First-principles data

- CaYZn₃ (Cmcm): DFT (r2SCAN) DOS at E_F 0.75 per eV per atom
- Ir₂WAl (P4/mmm): DFT (r2SCAN) DOS at E_F 0.21 per eV per atom